Calculated properties

With PBEsol, we obtain for tetragonal Cd5AgIn2 in I4/mmm, tetragonal (remark: doubtful: the cell and its end members may not have kept one structure) an energy of mixing from Ag3In and Cd3In in the Pm-3m structure of 12.44 meV/atom.